HSE06 hybrid DFT run on cuprite Cu2O (111), 9.9 Å film finished: computed smallest direct gap = 1.838 eV; vs lab value: bulk Cu2O (cubic, Pn-3m): band gap = 2.17 eV (298 K)
HSEsol run on ScSbSeTe2 (space group R3m), freestanding sheet, 1 layer finished: computed smallest direct gap = 1.535 eV
HSE06@PBE run on ordered WSe0.5Te1.5 (space group C2/m), freestanding sheet, 2 layers finished: computed smallest direct gap = 1.539 eV
HSE06@PBE run on Al2SeS (space group R3m), sheet, 1 layer finished: computed smallest direct gap = 3.496 eV
r2SCAN meta-GGA run on ordered Sn0.25Si0.75 (11-20) (space group P3m1), 8.1 Å film, hydrogen-capped finished: computed smallest direct gap = 2.164 eV
HSE06@PBE run on Cd2MgSeTe2 (space group P3m1) finished: computed smallest direct gap = 1.557 eV
PBE0@PBE run on SnNaP (11-20) (space group P6_3mc), 7.9 Å film finished: computed smallest direct gap = 2.209 eV
HSE06 hybrid DFT run on AlGa2B2P5 (space group R3m) finished: computed smallest direct gap = 1.543 eV
WC run on MoSi2-type Al2Fe (space group I4/mmm) (remark: doubtful: the gap is so narrow that the bands may be crossed or inverted) finished: computed smallest direct gap = 0.412 eV
DFT (PBE) run on rock-salt RbBr (space group Fm-3m), (001) surface, 13.6 Å film finished: computed smallest direct gap = 4.177 eV; vs lab value: bulk RbBr (rock salt, Fm-3m): band gap = 7.2 eV (mostly low-temperature values)
PBE+D3(BJ) run on ordered ScSbS1.5Te1.5 (space group Cm), freestanding sheet, 1 layer finished: computed smallest direct gap = 1.185 eV
HSE06 hybrid DFT run on Cu2S, film with its surfaces parallel to the (001) planes, about 8 Å thick, with Au for the outermost Cu finished: computed smallest direct gap = 1.944 eV